Computed values

Crystal & Case & Method & Largest C–Cr–S bond angle [deg] \\
\hline
gaseous Cr(CO)4(SMe2)⁻ & doublet, anion of: tetracarbonyl(dimethyl sulfide)chromium & ωB97X-D3(BJ) & 172 \\